First-principles data

| Crystal | Space group | Case | Method | Remark | Calculated band gap [eV] |
|---|---|---|---|---|---|
| Ca2SiSe4 | Cmmm | - | GW (G0W0 from r2SCAN) | - | 1.32 |
| C22H12S4 | P-1 | - | HSE06+D3(BJ) | - | 2.26 |
| TaV3O8 | R-3 | same cell size and shape as TaIr3O8 | HSE06 | - | 0.00 |
| CsRbCu6Se4 | Cm | - | GW (G0W0 from HSE06) | - | 1.07 |
| Au2AgIn2Sn | R3m | (0001) biaxial strain, ε_∥ = -3.6%, ε_⊥ = 0 | r2SCAN | - | 0.00 |
| Cs2NaYbI6 | Fm-3m | - | DSH | 4f levels left out | 5.61 |
| Sc4SnTe3 | Pm-3m | - | HSE06 | - | 0.00 |
| BaZrTiO5 | C2/c | same cell size and shape as BaZrGeO5 | HSE06 | - | 5.25 |
| Sr3Ge2O7 | I4/mmm | - | r2SCAN | - | 2.23 |
| RnF3 | P21/c | - | r2SCAN+D3(BJ) | - | 3.26 |
| CaLu2ZrO6 | R3 | - | B1WC | - | 5.94 |
| Cd2Be4Se3Te3 | P3m1 | +2.4% (0001) biaxial strain | CAM-B3LYP | - | 4.10 |